- Ac4OsCI2 (No. 164): r²SCAN atomic volume 33.5 Å³/atom
- (011) Ca3(BO3)2 surface (No. 58): r²SCAN surface energy σ 0.92 J/m²
- Cd4SnAs2Se3 (No. 119): r²SCAN bulk modulus B0 53 GPa
- Mg2IrAg (No. 216): r²SCAN, intrinsic part, bands filled at 300 K unconventional spin Hall conductivity (r²SCAN, spin polarisation along the spin flow) 0 ħ/e S/cm, spin Hall conductivity (r2SCAN) 497 ħ/e S/cm
- (110) Mg6GeN2Se surface (No. 225): r²SCAN ionisation energy 3.23 eV
- YRh(BO3)2 (No. 155): r²SCAN phonon mean free path at 50% cumulative lattice thermal conductivity at 300 K (BTE, r2SCAN) 31.5 nm, average lattice thermal conductivity κL at 300 K without isotope scattering (Boltzmann transport equation, r2SCAN) 5.60 W/mK, four-phonon scattering rate of heat-carrying phonons normalized to their total rate at 300 K (Boltzmann equation, r2SCAN functional) 7.3 %
- Ga2GeO5 (No. 2), temperature: 300: r²SCAN LTC in the direction of easiest heat flow at 300 K from the phonon Boltzmann equation at the r2SCAN level 11.52 W/mK, average lattice thermal conductivity κL at 300 K without isotope scattering (Boltzmann transport equation, r2SCAN) 9.79 W/mK, four-phonon scattering rate of heat-carrying phonons normalized to their total rate at 300 K (Boltzmann equation, r2SCAN functional) 3.5 %, phonon mean free path at 50% cumulative lattice thermal conductivity at 300 K (BTE, r2SCAN) 96.1 nm, lattice thermal conductivity along the a axis at 300 K from the Boltzmann transport equation with r2SCAN 10.36 W/mK, κ_lat,b (300 K, BTE, r2SCAN) 8.58 W/mK
- KSrI3 (No. 161), temperature: 300: Boltzmann equation in r²SCAN average phonon broadening relative to mode frequency at 300 K from the BTE with the r2SCAN functional 7.80 %
- LiPo4Te3 (No. 71): r²SCAN absolute reflectance anisotropy between polarizations at 633 nm 12 points
- CrFeB8 (No. 14): r²SCAN ΔEf -0.17 eV atom⁻¹
- K2LiCoH6 (No. 164): r²SCAN's harmonic phonons, and in part a learned potential's expansion of a structure that it relaxed and DFT didn't zero-point renormalisation (ZPR) of the bandgap using r2SCAN phonons -777 meV, band-gap shift ΔEg at 300 K from the static-lattice value, using r2SCAN phonons -984 meV, rate of band-gap change with temperature around 300 K, using r2SCAN lattice dynamics -1.014 meV/K
- SnWS2 (No. 194): r²SCAN+rVV10, with independent particles film k at 193 nm 2.34, thin-film refractive index (n) at λ = 193 nm 1.89, absorber thickness for OD = 3 at λ = 193 nm 45 nm